DFT results

Calculations on interstitial Sn in AgSnO(PO4) (space group C2/c) with HSE (remark: further charges may be stable) yield a (2+/0) CTL above the VBM of 2.24 eV and a (2+/0) CTL below the CBM of 0.96 eV. With r2SCAN with HSE06 band edges, we obtain for a vacant La site (VLa) in LaMgO₆SrTa (space group Pc) (in the growth limit that most favours this defect) a formation energy at the VBM for charge state -3 of 8.88 eV. With r²SCAN, we obtain for BaF₇Nb(10-1) surface (space group P2₁/m) (outermost layer F, subsurface 2 F, F, Nb, Ba and 2 F, from the bulk band edges) a VBM depth below vacuum of 9.66 eV. Calculations on ε-Au₃In(100) surface (outermost layer Au₃In, subsurface Au₃In) with r²SCAN yield a work function φ of 4.81 eV.